With optB88-vdW//rev-vdW-DF2, we obtain for the elementary step CHCHCHCCHCH* + O* → CHCHCCHCHC* + OH* on Rh(100) (remark: the same calculation in rev-vdW-DF2 missed its lab check) a transition-state energy relative to the separately adsorbed reactants of 0.69 eV.